Within rSCAN, a (11-20)-oriented AlGa<sub>2</sub>P<sub>2</sub>As surface (No. 156) (slab thickness = 5.9 Å) is found to have a conduction band minimum below the vacuum level of 5.11 eV. Within r2SCAN meta-GGA, the (0001) surface of alpha-Al2O3 (R-3c) (6.6 Å film) is found to have a conduction band minimum below the vacuum level of 1.53 eV. Experiment gives Al2O3 (amorphous) an electron affinity of 3 eV. a (100)-oriented ordered In<sub>0.8</sub>Al<sub>0.2</sub>P<sub>0.4</sub>As<sub>0.6</sub> surface (No. 5) (slab thickness = 14.0 Å) was studied in DFT (PBE), where its conduction band minimum below the vacuum level equals 3.31 eV. A neutral Se vacancy (next to 2 Bi and 1 Sc) in a sheet of ScBiSSeTe (20-atom cell) was studied in DFT (PBEsol) (remark: doubtful), where its conduction band minimum below the vacuum level equals 4.92 eV.